First-principles data

| crystal | space group | system | theory | result |
|---|---|---|---|---|
| OSn | - | two-dimensional (2D) nanosheet, uniaxial strain ε_xx = -3%, x ∥ shortest lattice vector | DFT (PBEsol) | VBM depth below vacuum 5.5 eV |
| CsTlP2S6 | Imm2 | -2.4% biaxial strain in the (100) plane | PBE0@PBE | computed minimum direct energy gap 3.476 eV |